{"formula": "tetragonal SrCuO2", "case": "strained +6.75% in shear between [110] and [001]", "xc": "HSE06", "D(E) averaged from about 0.2 eV below to about 0.2 eV above E_F [states/eV per atom]": 0.140, "elastic strain energy [meV/atom]": 9.532, "shearing stress (τ) [GPa]": 3.441}
{"formula": "Hf3ZrCN3", "sg": "Pm-3m", "xc": "MS2", "D(E) averaged from about 0.2 eV below to about 0.2 eV above E_F [states/eV per atom]": 0.271}
{"formula": "Sr2Pt2In", "sg": "Immm", "xc": "SCAN", "D(E) averaged from about 0.2 eV below to about 0.2 eV above E_F [states/eV per atom]": 0.492}
{"formula": "TaTiCN", "sg": "P-6m2", "xc": "PBEsol", "D(E) averaged from about 0.2 eV below to about 0.2 eV above E_F [states/eV per atom]": 0.699, "spin polarisation in the vicinity of the Fermi level [%]": -0.64, "polycrystalline shear modulus in the Voigt-Reuss-Hill approximation [GPa]": 119.4, "Young's modulus (Voigt–Reuss–Hill average) [GPa]": 313.9, "elastic constant C11 [GPa]": 524.4, "elastic constant C12 [GPa]": 174.8}
{"formula": "Nb2Ag", "sg": "I4/mcm", "case": "cell parameters taken from Nb2Pd", "xc": "LDA", "remark": "doubtful: the average over energy may be far from the value at the Fermi level itself, and can even change the other way", "D(E) averaged from about 0.2 eV below to about 0.2 eV above E_F [states/eV per atom]": 1.119}
{"formula": "LaNi2P2", "sg": "I4/mmm", "case": "+1% isotropic strain within the (001) plane", "xc": "r2SCAN", "D(E) averaged from about 0.2 eV below to about 0.2 eV above E_F [states/eV per atom]": 0.377, "Drude ħω_p (rms average over x, y and z) [eV]": 4.109, "ω_p (basal plane) [eV]": 3.931, "c-axis Drude plasma frequency [eV]": 4.442, "direction-averaged ρλ [10⁻¹⁶ Ω m²]": 15.28, "in-plane ρ_0 × λ (⊥ c) [10⁻¹⁶ Ω m²]": 16.90}
{"formula": "TiV2S3Se3", "sg": "P3m1", "xc": "HSE06+D3(BJ)", "D(E) averaged from about 0.2 eV below to about 0.2 eV above E_F [states/eV per atom]": 0.105, "spin polarisation in the vicinity of the Fermi level [%]": 62.81, "largest atomic spin magnetic moment [μ_B]": 1.287}
{"formula": "La6Al2O", "sg": "Fm-3m", "case": "uniaxial strain ∥ [110]: +0.75%", "xc": "WC", "D(E) averaged from about 0.2 eV below to about 0.2 eV above E_F [states/eV per atom]": 1.049}